{"compound": "TaC", "space_group": "No. 225", "system": "suspended 1.27 nm diameter [110]-oriented nanowire, 36 atoms per unit cell, composition Ta18C18", "method": "RPBE on rescaled r2SCAN geometries", "remark": "functionals differ widely on its moments; its moments gain little, and may vanish with more k-points; another spin state competes", "electronic density of states at the Fermi energy, N(EF) [states/(eV atom)]": 0.406}
{"compound": "atomic C adsorbed on Al-terminated γ-TiAl(110) precovered with 15.3 Al per nm²", "system": "surface cell area 1.37 nm²", "method": "optB88-vdW//rev-vdW-DF2", "remark": "the same calculation in rev-vdW-DF2 missed its lab check on clean surfaces", "ΔEf [CH4(g)/H2(g) reference] [eV]": 1.15, "adsorption energy penalty vs. the clean surface (positive = weaker binding) [eV]": -0.02}
{"compound": "Ga2O3 with an amorphous structure", "system": "Ga atom (bonded to 4 O at 1.81 to 1.93 Å), quenched structure 5, no defects", "method": "HSE06 on r2SCAN geometries", "remark": "such values missed their lab check; a learned potential made the glass", "⁷¹Ga quadrupole coupling C_Q (eQV_zz/h) [MHz]": 31.7}
{"compound": "MFM capacitor at V = 0 (film: Pca21 ZrO2 (001), both electrodes: Mo (110))", "system": "10 cation planes thick, bcc Mo strained to fit the film, abrupt single-domain model, polarization counted from cubic fluorite, at the interface that the polarization points away from", "method": "r2SCAN+rVV10", "remark": "not checked against measurements", "vertical distance between the outermost film cations and the electrode's surface plane [Å]": 2.79, "buckling of the first electrode layer [Å]": 0.28, "Q_Bader/A of the electrode's nearer half [e/nm²]": 3.08, "mean Bader charge q_Bader of the film's outermost O [e]": -1.25, "Δz_max of the film's O beyond its outermost cations [Å]": 1.50}
{"compound": "amorphous multicomponent oxide with In, Ga and Zn cations in a mole ratio of 2:1:2", "system": "In atom (bonded to 6 O; 3.66 Å from the defect) at an O vacancy holding one H (charge +1; as H on metal; the missing O was bonded to 1 Ga and 3 Zn; nearest metals Zn at 2.0 Å, Zn at 2.2 Å, Ga at 2.3 Å, Zn at 2.7 Å and Zn at 3.3 Å)", "method": "HSE06 on r2SCAN geometries", "remark": "such values missed their lab check, which had only other elements; a learned potential made the glass", "¹¹⁵In quadrupolar coupling constant C_Q [MHz]": 206}
{"compound": "polar orthorhombic (Pca21) Hf0.5Zr0.5O2 with Lu on 6.25% of the cation sites and compensating vacancies on 1.56% of the O sites", "system": "(111) thin film, in-plane biaxial strain -2%, one Hf15Zr15Lu2O63 quasirandom supercell, homogeneous ferroelectric switching along the polar/spacer layer-exchange path", "method": "GGA-PBEsol", "remark": "the same calculation in r2SCAN+rVV10 missed its lab check; real films switch at far lower fields", "intrinsic switching field from the maximum slope of the energy path, forward [MV/cm]": 8.7, "backward-switching intrinsic Ec, from the steepest gradient of the energy–polarization path [MV/cm]": 7.3}
{"compound": "hydroxylated α-Al2O3(0001), with 15.3 bridging OH per nm²", "system": "band of the antisymmetric Mo-O stretch of O bonded to two Al and Mo (mixed with the skeletal bend at Al bonded to six O; one mode per cell) at the reacting site before the step O-H* + (O)2MoF4* → (O)3MoF3* + HF (earlier: MoF6 binds at O-H and loses F as HF, then the grafted group loses F as HF to another O-H), 1.4 nm² cell", "method": "rev-vdW-DF2", "remark": "such values missed their lab check in r2SCAN+rVV10; less sure, as it couples to atoms that were held", "harm. freq. [cm^-1]": 722}
{"compound": "the reaction Ru(C2H5)Cp(CO)2* → Ru(CH3CH)Cp(CO)2* + H* on Ru(10-15) precovered with 8.9 NH per nm²", "system": "1.69 nm² cell", "method": "RPBE//rev-vdW-DF2", "TS energy vs. gas-phase reactant [eV]": 1.72}
{"compound": "cyclopentadienyl adlayer on Al-terminated NiAl(100)", "system": "surface cell area 1.0 nm²", "method": "r2SCAN+rVV10//rev-vdW-DF2", "remark": "not checked against measurements", "average formation energy per adsorbed species at 1.0 per square nanometre, relative to CH4 and H2 in the gas phase [eV]": 4.34, "average formation energy per adsorbed species at 2.0 per square nanometre, relative to CH4 and H2 in the gas phase [eV]": 4.38, "average formation energy per adsorbed species at 3.0 per square nanometre, relative to CH4 and H2 in the gas phase [eV]": 4.42, "average formation energy per adsorbed species at 4.0 per square nanometre, relative to CH4 and H2 in the gas phase [eV]": 5.10}
{"compound": "rutile SnO2", "space_group": "P42/mnm", "system": "N on O's site next to Zn on Sn's site, charge -2, spin 1/2, about C2v symmetry, nucleus: O with 3 Sn at 2.02 to 2.10 Å, 2.7 Å from the atom with the most spin", "method": "r2SCAN on HSE06 geometries", "remark": "in a test radical the isotropic part was over 25% off the all-electron value", "¹⁷O Fermi contact term [MHz]": 8.38, "axial component of the ¹⁷O hyperfine tensor, (A∥ − A_iso)/2 [MHz]": -1.40}
{"compound": "iridium (111) surface, bare before adsorption, with 23.6 × 10¹⁴ O atoms/cm² adsorbed", "system": "0.76 nm² surface cell", "method": "rev-vdW-DF2//r2SCAN+rVV10", "remark": "a rebuilt layer, which a real surface needn't reach; r2SCAN+rVV10 missed its lab check on level shifts; r2SCAN+rVV10's magnetism here may be an artefact", "work function [eV]": 5.91, "Δφ vs. the unmodified surface [eV]": 0.14}
{"compound": "reaction Ti(N(CH3)2)2Cl2* → Ti(N(CH3)2)2Cl* + Cl* on Si-terminated C54-TiSi2(111) precovered with 7.3 CH3 per nm²", "system": "surface cell area 1.36 nm²", "method": "harmonic transition-state theory on r2SCAN+rVV10//rev-vdW-DF2", "remark": "the same calculation in rev-vdW-DF2 missed its lab check on clean surfaces' barriers; the surface itself rearranges; the layer rearranges into a lower form than its reference; an adsorbed state may be short-lived; the layer has a lower arrangement that the search missed; counts from the reactant's rearranged layer; the top may be too high, as its layer is in a higher form than the reactant's; may include a further rebuilding of the surface; may be too fast, as any rise to the separated fragments isn't counted", "log10 k_fwd (s⁻¹) at 200 °C": -7.0, "log10 k_fwd (s⁻¹) at 300 °C": -3.9, "log10 k_fwd (s⁻¹) at 400 °C": -1.7}
{"compound": "zirconium-doped α-Ga2O3 (R-3c), 6.25% Ga-site substitution, 2.6×10²¹ cm⁻³", "system": "non-SOC calculation, ordered array of neutral impurities, host at its undoped r2SCAN lattice constants", "method": "LAK on r2SCAN geometries", "remark": "not checked against measurements; dopant states pin the Fermi level, so the carrier count is an estimate", "Fermi energy measured from the bottom of the conduction band for rigid filling of the undoped host bands with as many electrons [eV]": 1.648, "rigid-band DOS at EF of the host at the same n-type carrier concentration [per eV per cm³]": 2.7e+21}
{"compound": "interstitial B at the coincidence interface of Si-terminated CoSi2(111) with Ti(0001)", "system": "one solute atom per 0.86 nm², matched at 7:12 surface cells, rotated by 10.9°, Ti strained by -2.2% and -2.2%", "method": "GGA-PBEsol", "remark": "the same calculation in r2SCAN missed its lab check; an idealized interface, with no sites tried inside the Ti; the partner has distorted; it's nearly two separate defects in one place; the fracture surfaces are metastable; the interface was relaxed in a higher electronic state; on the faces it's nearly two separate defects; the conductor would break within itself first", "Rice-Wang ΔW_sep per solute, solute retained on the cleaved CoSi2 surface (< 0 embrittling) [eV]": 1.05}
{"compound": "monoclinic ZrO2", "space_group": "P21/c", "system": "Os on Zr's site, charge +3, spin 1/2, about C1 symmetry, nucleus: Os with 7 O at 1.82 to 2.20 Å, part of the defect and with the most spin", "method": "r2SCAN on HSE06 geometries", "remark": "transition-metal guests' couplings missed their lab check; the orbital term is left out, and may be large; the isotropic part lacks core polarization; in a test radical the isotropic part was over 25% off the all-electron value", "b(¹⁸⁹Os) (with A∥ = a + 2b) [MHz]": 71.7}
{"compound": "clean GaAs(111)B-(2×2) surface", "system": "reaction H2O(g) → OH* + H* (dissociative adsorption) at two atoms of one trimer (bare As and bare As), 1.66 nm² surface cell", "method": "HSE06-D3(BJ)//r2SCAN+rVV10", "remark": "not checked against measurements", "E_ads of the unreacted molecule (negative = bound) [eV]": -0.27}